We ran DD-RSH-CAM on Pd at the Zn position (Pd_{Zn}) in MgZn7Se8 in F-43m (ordered compound, not a random alloy, Wyckoff site 4b, 4 × Se at d_avg = 2.47 Å) and found that its zero phonon line (electron capture at charge 0) is 1.62 eV, its relaxation energy (electron capture at charge 0) is 0.27 eV, its mean phonon energy (electron capture at charge 0) is 25 meV, its lower bound on the Huang Rhys factor (electron capture at charge 0) is 10.7, its classical barrier to nonradiative capture (electron capture at charge 0) is 1.67 eV and its emission peak if radiative (electron capture at charge 0) is 1.35 eV.
When a Mo interstitial (Mo_{i}) in MgZn3Se4 in P-43m (chemically ordered alloy) is calculated with HSE06 (remark: a lower state may be missing; this method missed its lab check on levels), the zero phonon line (hole capture at charge +1) is 1.53 eV, the relaxation energy (hole capture at charge +1) is 0.32 eV, the mean phonon energy (hole capture at charge +1) is 25 meV, the lower bound on the Huang Rhys factor (hole capture at charge +1) is 12.9, the classical barrier to nonradiative capture (hole capture at charge +1) is 1.16 eV and the emission peak if radiative (hole capture at charge +1) is 1.21 eV.
We ran r2SCAN with HSE06 band edges on Ni at the In position (Ni_{In}) in InAl3P4 in P-43m (chemically ordered alloy) (remark: this method missed its lab check on levels) and found that its zero phonon line (electron capture at charge 0) is 1.39 eV, its relaxation energy (electron capture at charge 0) is 0.21 eV, its mean phonon energy (electron capture at charge 0) is 39 meV, its lower bound on the Huang Rhys factor (electron capture at charge 0) is 5.6, its classical barrier to nonradiative capture (electron capture at charge 0) is 1.62 eV and its emission width at 300 K (electron capture at charge 0) is 0.27 eV.
We ran DD-RSH-CAM on Fe on Ga's site in Ga7AlAs8 in F-43m (an ordered alloy, on the 24g site with 4 As neighbours at a mean 2.46 Å) (remark: this method missed its lab check on levels) and found that its zero phonon line (electron capture at charge 0) is 1.27 eV, its relaxation energy (electron capture at charge 0) is 0.09 eV, its emission peak if radiative (electron capture at charge 0) is 1.17 eV and its emission width at 300 K (electron capture at charge 0) is 0.16 eV.
We ran DD-RSH-CAM on Bi at the S position (Bi_{S}) in Ge4SeS3 in P-1 (chemically ordered alloy, 2i site, 3 Ge neighbors, mean bond length 2.43 Å) (remark: may be too deep; a charge may not be stable; this method missed its lab check on levels) and found that its zero phonon line (electron capture at charge 0) is 1.03 eV, its relaxation energy (electron capture at charge 0) is 0.21 eV, its mean phonon energy (electron capture at charge 0) is 19 meV, its lower bound on the Huang Rhys factor (electron capture at charge 0) is 11.2, its classical barrier to nonradiative capture (electron capture at charge 0) is 0.80 eV and its emission peak if radiative (electron capture at charge 0) is 0.82 eV.
When W at the Si position (W_{Si}) in zircon (ZrSiO4) is calculated with DD-RSH-CAM, the zero phonon line (hole capture at charge +1) is 4.29 eV, the relaxation energy (hole capture at charge +1) is 1.41 eV, the mean phonon energy (hole capture at charge +1) is 83 meV, the lower bound on the Huang Rhys factor (hole capture at charge +1) is 17.0, the classical barrier to nonradiative capture (hole capture at charge +1) is 1.47 eV and the emission peak if radiative (hole capture at charge +1) is 2.88 eV.
When C at the Al position (C_{Al}) in Al2SbAs in P-4m2 (chemically ordered alloy) is calculated with HSE06 (remark: this method missed its lab check on levels), the zero phonon line (hole capture at charge 0) is 0.90 eV, the relaxation energy (hole capture at charge 0) is 0.16 eV, the mean phonon energy (hole capture at charge 0) is 31 meV, the lower bound on the Huang Rhys factor (hole capture at charge 0) is 5.2, the classical barrier to nonradiative capture (hole capture at charge 0) is 0.83 eV and the emission peak if radiative (hole capture at charge 0) is 0.73 eV.
We ran r2SCAN+rVV10 with HSE06 band edges on interstitial B in Al4Sb3As in P-43m (an ordered alloy) (remark: a lower state may be missing; a charge may not be stable) and found that its zero phonon line (hole capture at charge 0) is 0.98 eV, its relaxation energy (hole capture at charge 0) is 0.45 eV, its mean phonon energy (hole capture at charge 0) is 19 meV, its lower bound on the Huang Rhys factor (hole capture at charge 0) is 23.8, its classical barrier to nonradiative capture (hole capture at charge 0) is 0.15 eV and its emission width at 300 K (hole capture at charge 0) is 0.37 eV.